r²SCAN, against HSE06's band edges predicts that Cr at the Mg position in Mg3Zn2O5 (C2/m, monoclinic) has a donor depth below E_c of 0.23 eV and a Cr defect level depth (deepest level) of 0.75 eV.
r²SCAN+rVV10 gives the (001) surface of Cd7Sb2Te4 (C2/c) (remark: perhaps lowered by a distortion) a surface energy per unit area of 0.44 J/m^2.
r²SCAN gives wurtzite-derived Mg2SbN3 a G-modulus of 65 GPa and a Young's modulus E of 165 GPa.
r²SCAN+rVV10 predicts that NaTi5O4 (P-3m1, trigonal) (rich: Na) has a surface energy γ of the lowest-energy face in its most stable termination at the sodium-rich limit of 1.16 J/m^2.
r²SCAN+rVV10 predicts that KCa2PdSbO6 (C2/c, monoclinic) has a B_0 of 78 GPa.
r²SCAN predicts that CsIr10Zn4Al4As2 (P4/mmm) has a mean specific surface energy of the Wulff polyhedron of 0.76 J/m^2, a Wulff area fraction of the main facet family of 70 %, a degree of flatness of the equilibrium particle shape of 4.75, an elongation of the Wulff polyhedron of 1, a degree of sphericity of the equilibrium crystal habit of 0.63 and a formation energy of a 5 nm nanoparticle of -0.439 eV/atom.
r²SCAN gives the Ni6Cu3InGa2(0001) surface (P-3m1, trigonal) (slab: large) a meta-GGA (r2SCAN) adsorption energy for *C of 4.50 eV, a CH3 adsorption energy using the regularized-restored SCAN (r²SCAN) functional of 1.04 eV and an E_ads(C) − E_ads(CH3) (r²SCAN) of 3.47 eV.
r²SCAN gives Hf3PdSb7 (Pnma, orthorhombic) a calculated band-gap energy of 0.00 eV.